Task: estimate the r2SCAN+rVV10 result for a single adatom of Co on the Ir(111) substrate capped with one pseudomorphic Ru layer (remark: the program warned about an electronic state; the added element's arrangement is assumed).
Answer: minimum adatom–Ru distance at the TS of the lowest-barrier hop 2.33 angstrom, saddle-point height over the outermost atom of the clean surface, lowest-energy hopping path 1.80 angstrom, atoms-in-molecules (AIM) charge at the saddle point of the minimum-barrier hop 0.23 e and absolute Hirshfeld spin moment of the adatom at the saddle point of the easiest hop 2.30 μ_B

Q: What does r2SCAN+rVV10 give for a single W adatom on Ru(0001) with Pt in a quarter of its top layer (remark: the added element's arrangement is assumed)?
A: The nearest-neighbour distance to Ru at the preferred adsorption site is 2.33 angstrom, the height above the topmost atom of the clean surface at the most stable adsorption site is 1.56 angstrom, the atoms-in-molecules (AIM) charge at the lowest-energy site is 0.57 e and the abs(ms) of the adatom from Hirshfeld partitioning, lowest-energy adsorption site is 0.00 μ_B.